We ran r²SCAN+rVV10 on SrLa2InN in P4/mmm and found that its elastic constant C11 is 121 GPa, its elastic constant C12 is 45.4 GPa, its elastic constant C13 is 30.7 GPa, its elastic constant C33 is 107 GPa, its elastic constant C44 is 40.7 GPa and its elastic constant C66 is 46.3 GPa. We ran r²SCAN+rVV10 on As2 Ba3 P4 Sr3 in P6̄2m, #189 and found that its cell volume per atom is 31.8 Å^3/atom. We ran r²SCAN on La1 S4 Sc2 Y1 in P2/m, #10 and found that its ρλ along the worst axis is 12.8 ×10⁻¹⁶ Ω m². When ScZrMoO6 in P42nm is calculated with r²SCAN+U, the magnetization M is 0.00 μB/atom. We ran r²SCAN on PdCu3Al2 in Fddd and found that its volume-specific absorption cross-section σ_abs/V of a small sphere in H₂O (400–700 nm) is 21 μm²/μm³ and its volume-specific absorption cross-section σ_abs/V of a small sphere in H₂O (700–1350 nm) is 3.1 μm²/μm³. We ran r²SCAN+rVV10 on GdUTe4 in Imm2 and found that its magnitude of ms(Gd) with SOC is 7.04 μ_B and its magnitude of ms(U) with SOC is 2.18 μ_B. When As2 Co1 La1 Rh1 in P4/nmm, #129 is calculated with r²SCAN, the wavelength at the reflectance minimum is 510 nm and the reflectance at the local minimum of the reflection spectrum is 41 %. When As1 C1 Cs2 Mn1 O7 in P2₁/m, #11 is calculated with r²SCAN+U, the n(As 4s) per atom summed over filled states is 0.5, the As 4s-band center vs. VBM (occupied states) is -8.13 eV, the n(As 4p) per atom summed over filled states is 1.2, the As 4p-band center vs. VBM (occupied states) is -4.14 eV, the n(O 2p) per atom summed over filled states is 4.9 and the O 2p-band center vs. VBM (occupied states) is -2.62 eV.